First-principles data

| Formula | Case | Method | Remark | Enthalpy of sublimation at 298 K [kJ/mol] |
|---|---|---|---|---|
| the sublimation Ag2(C10H19N2)2(s) → Ag2(C10H19N2)2(g) (C10H19N2 has SMILES CC(C)(C)N=C1CCC(C)(C)[N-]1) | molecular crystal, space group P21/c, 2 formula units per primitive cell | r²SCAN+rVV10//rev-vdW-DF2 | the same calculation in rev-vdW-DF2 missed its lab check on differences between like compounds | 166.7 |
| solid Pd(C10H5F7NO)2 (C10H5F7NO has SMILES [O-]C(=Cc1ccccn1)C(F)(F)C(F)(F)C(F)(F)F) | molecular crystal in the P21/c structure, primitive cell of 2 formula units | rev-vdW-DF2 | this method missed its lab check on differences between like compounds; this functional's sublimation energies depend on the pseudopotentials | 157.8 |
| sublimation Ga2(C7H17N2O)2(Me)4(s) → Ga2(C7H17N2O)2(Me)4(g) (C7H17N2O has SMILES CN(C)CC([O-])CN(C)C) | molecular crystal, space group P-1, 1 formula unit per primitive cell, hypothetical structure derived from the In analogue, idealized ordered version of a disordered crystal | rev-vdW-DF2 | this method missed its lab check on differences between like compounds; this functional's sublimation energies depend on the pseudopotentials | 135.9 |